Simulation summary

Calculations on F₈Ge₂Si (C2/m, #12) with r2SCAN+rVV10 yield an in-plane conduction-band effective mass of 3.6 m_e, an n-type DOS effective mass of 5.0 m_e, a CB effective density of states at 300 K of 2.8e+20 per cm³, a CB1–CB2 separation of 0.56 eV, a hole effective mass of 3.4 m_e and a hole eff. mass (in-plane) of 3.8 m_e.

With DFT-r2SCAN, we obtain for Cu2Au3Zn4 (C2/m) an elastic constant C11 of 165 GPa, an elastic constant C12 of 134 GPa, an elastic constant C13 of 111 GPa, an elastic constant C22 of 149 GPa, an elastic constant C23 of 127 GPa and an elastic constant C33 of 162 GPa.

With DFT-r2SCAN, we obtain for the yttrium iridium germanide YIrGe (P4/nmm, #129) an unscreened Drude plasma energy of 2.54 eV, a minimum Drude plasma frequency over polarization directions of 2.45 eV, an energy of the lowest-lying plasmon of 15.41 eV, a solar absorptance α_s (opaque) of 50 %, a visible light transmission (VLT) through a 10 nm film of 22 % and an energy width ΔE of the hyperbolic window of 0.00 eV.

With r2SCAN + SOC, we obtain for intermetallic MgCo₄Zn₈ (I4/mmm, #139) a spin-only saturation magnetization μ₀M_s of 0.36 T.

Calculations on the thallium plutonium hafnium selenide Tl₂Pu₂HfSe₆ (C2/m, #12) with r2SCAN+rVV10 yield an E_above_hull of 28 meV/atom, an E_coh of 4.59 eV atom⁻¹, a calculated density of 7.71 g/cm^3 and a SOC-corrected formation energy of -1.366 eV atom⁻¹.

Calculations on intermetallic HfNi₆Al (P4/mmm, #123) with DFT-r2SCAN yield a first-neighbor distance r(Ni–Al) of 2.47 Å, a Ni–Ni nearest-neighbor distance of 2.47 Å and a first-neighbor distance r(Hf–Ni) of 2.58 Å.

With DFT-r2SCAN, we obtain for B2 CuPd an unscreened Drude plasma energy of 6.04 eV, a Q_LSP (−ε′/ε″) at 633 nm of 0.39, a solar absorptance α_s (opaque) of 36 %, a visible light transmission (VLT) through a 10 nm film of 25 % and an average interband ε₂ between 800 and 2500 nm of 23.

Calculations on intermetallic RhPt₆Au (C2/m, #12) with DFT-r2SCAN yield a Pt–Pt nearest-neighbor distance of 2.75 Å, a first-neighbor distance r(Rh–Pt) of 2.75 Å and a first-neighbor distance r(Pt–Au) of 2.80 Å.

With r2SCAN + SOC, we obtain for intermetallic Cs₂KAlBi₂ (Ibam, #72) a valence-band spin splitting of 0.00 meV, a linear-in-k valence-band spin-splitting parameter of 0.00 eV Å, a spin splitting of the conduction band of 0.00 meV and a linear spin-splitting coefficient of the conduction band of 0.00 eV Å.

Calculations on the samarium aluminum carbide Sm₃AlC (Pm3̄m, #221) with DFT-r2SCAN yield an ε″ (interband, 3 eV) of 11 and an ε″ (interband, 5 eV) of 6.2.

Calculations on the europium magnesium cadmium arsenide EuMgCdAs₂ (P3m1, #156) with DFT-r2SCAN yield a first-neighbor distance r(Mg–As) of 2.69 Å, a first-neighbor distance r(Cd–As) of 2.70 Å and a first-neighbor distance r(Eu–As) of 3.12 Å.

Calculations on CsAgZnCl4 (P21/m) with r2SCAN + SOC yield a valence-band spin splitting of 0.00 meV, a linear-in-k valence-band spin-splitting parameter of 0.00 eV Å, a spin splitting of the conduction band of 0.00 meV and a linear spin-splitting coefficient of the conduction band of 0.00 eV Å.